TlHoTe2 (space group R-3m) | r²SCAN+rVV10 | formation energy from the elements -1.23 eV atom⁻¹
LuS2 (space group C2/m) | r²SCAN | formation energy from the elements -1.86 eV atom⁻¹
ZrNbN2 (space group I41/amd) | r²SCAN | formation energy from the elements -1.52 eV atom⁻¹
ScTiCuAl4Si (space group Pmm2) | r²SCAN | formation energy from the elements -0.42 eV atom⁻¹
NaSn2As2 (space group R-3m) | r²SCAN+rVV10 | formation energy from the elements -0.33 eV atom⁻¹
Ba3Sn2O5S2 (space group P4/mmm) | r²SCAN+rVV10 | formation energy from the elements -2.35 eV atom⁻¹
SrYNiH5 (space group P21/m) | r²SCAN | formation energy from the elements -0.59 eV atom⁻¹
Sc2AlO4 (space group Fd-3m) | r²SCAN | formation energy from the elements -3.40 eV atom⁻¹